According to PBEsol, niobium replacing nickel in B2 nickel monoaluminide (remark: not checked against measurements) has a change in formation energy at a hydrostatic volume change of -1.5% of 192 meV, a change in formation energy at a hydrostatic volume change of +1.5% of -185 meV, a change in formation energy at -2% biaxial strain in the (001) plane of 82 meV, a change in formation energy at +2% biaxial strain in the (001) plane of -256 meV, a change in formation energy at -1% strain under uniaxial stress along [100] of 17 meV and a change in formation energy at +1% strain under uniaxial stress along [100] of -36 meV. At the r2SCAN level, the fluorine interstitial in titanium disilicide (space group Fddd, #70) (most stable site without zero-point energy, F next to 1 Si and 2 Ti, host Si displaced off the lattice sites) shows a shortest F-Si distance of 1.73 Å, a shortest F-Ti distance of 1.97 Å and a distance of F from the nearest ideal Si site (a vacated one) of 1.00 Å. According to r2SCAN+rVV10, the reaction [C6H17N2Si]* + Mo(MeCp)(CO)2(NO) → [C6H17N2Si]Mo(MeCp)(CO)(NO)* + CO (Mo(MeCp)(CO)2(NO) = dicarbonyl(methylcyclopentadienyl)(nitrosyl)molybdenum) at a full inhibitor layer of bis(dimethylamino)dimethylsilane (bound by SiMe2(NMe2)2 → SiC6H17N2* + ½ H2; 2.0 per nm²) on Mo (110), bare (surface cell area 1.54 nm²) (remark: not checked against measurements; an unconfirmed saddle) has a transition-state energy (relative to the separated reactants) of 1.65 eV and an activation barrier (from the adsorbed state) of 2.35 eV. According to HSE06 on r2SCAN geometries, an H atom (neighbours Ga at 1.64 Å (which has 3 O), Ga at 1.86 Å (4 O), Zn at 2.18 Å (4 O); nearest O at 2.49 and 2.55 Å) at an O vacancy holding two H (charge +2; as one H on metal and a hydroxyl; the missing O was bonded to 2 Ga and 1 Zn; nearest metals Ga at 1.8 Å, Ga at 1.9 Å, Zn at 2.1 Å, Ga at 2.5 Å and Ga at 3.7 Å) in amorphous In-Ga-Zn oxide (In:Ga:Zn = 2:1:1) (remark: such values missed their lab check, which had only other elements; a learned potential made the glass) has a quadrupole coupling C_Q of ²H of 0.086 MHz and a field-gradient asymmetry η of 0.16. According to r2SCAN, polar orthorhombic (Pca21) HfO2 with Ti on 6.25% of the cation sites ((001) film at -3% biaxial strain, one quasi-random Hf30Ti2O64 cell, single domain, axis 1 the long one and 3 along the polarization as counted from fluorite) (remark: not checked against measurements) has a piezoelectric constant e33 of -0.21 C/m², a piezoelectric constant e31 of -0.94 C/m², a piezoelectric constant e32 of -1.69 C/m², a piezoelectric constant e15 of -0.04 C/m² and a piezoelectric constant e24 of 0.90 C/m². At the transition-state theory on ωB97M-V//r2SCAN+rVV10 level, the reaction O-SiH2(NHtBu)* + H2O → O-SiH2(OH)* + tBuNH2 (co-reactant's ligand exchange; following O-H* + SiH2(NHtBu)2 → O-SiH2(NHtBu)* + tBuNH2; the grafted Si is bonded to one O of the surface) on amorphous InGaZnO4 surface with an OH density of 6.9 nm⁻² (1.16 nm² supercell) (remark: r2SCAN+rVV10 missed its lab check on barriers; one patch of a glass that a learned potential made) shows a log10 of the rate constant of crossing the barrier in s⁻¹ (from the adsorbed state, 300 °C) of 7.7 and a log10 of the rate constant of crossing the barrier in s⁻¹ (from the adsorbed state, 400 °C) of 8.4. According to rev-vdW-DF2//r2SCAN+rVV10, SnCl4 on α-cristobalite SiO2(101) with 2.4 trimethylsiloxy and 2.4 OH groups per nm² (undissociated, 0.61 molecules/nm²) (remark: not checked against measurements; distant slab atoms move, so it may depend on the cell's size; one of several forms of this termination) has an adsorption energy (negative if bound) of -0.40 eV. According to scalar-relativistic CCSD(T), a neutral Y atom interacting with a neutral Mo atom in vacuum (lowest electronic state obtained, classical binary collision, repulsive part of the potential only, energy in the centre-of-mass frame) (remark: not checked against measurements; less sure, as one determinant describes the pair poorly) has a momentum-transfer cross section (at 100 eV) of 4.66 Å², a momentum-transfer cross section (at 300 eV) of 3.05 Å² and a momentum-transfer cross section (at 1000 eV) of 1.70 Å². At the PBEsol level, Cl at the Ir(111)/α-Al2O3(0001) coincidence interface with Al-terminated α-Al2O3 (0.77 nm² of interface per solute atom, surface cell ratio 3:1, relative rotation 30°, residual Al2O3 strain -1.1% / -1.1%) (remark: the same calculation in r2SCAN missed its lab check; an idealized interface, with no sites tried inside the Al2O3; the cell's two interfaces act on each other across the thin layer) shows a Rice-Wang change in the work of separation per solute atom (negative if embrittling) (solute on the Ir fracture surface) of -3.93 eV. According to r2SCAN, a Ga atom (bonded to 4 O at 1.84 to 1.95 Å) in amorphous indium-gallium oxide (2:1 In:Ga) (quenched sample no. 2, free of defects) (remark: such values missed their lab check; a learned potential made the glass) has a quadrupole coupling C_Q of ⁷¹Ga of 26.7 MHz and a field-gradient asymmetry η of 0.26. At the one-shot HSE06 on r2SCAN+rVV10 orbitals and geometries level, c-CeO2(111) (fluorite, Fm-3m, free-standing slab, 5 cation layers) (each surface carrying 7 added H2O per 51 Å²) (remark: not checked against measurements) shows an energy relative to the bulk cubic (fluorite, Fm-3m) phase and free H2O at 0 K of -168.1 meV per cation. At the HSE06 level, a Si vacancy near the interface of SiO2 on Si(001) under 1.5% biaxial compression (2.1 Å from interface 1 into the Si, bonded to 4 Si atoms) (remark: one site in one model; this method missed its lab check) shows an effective correlation energy U (charge 0) of 0.26 eV and an effective correlation energy U (charge -1) of 0.32 eV.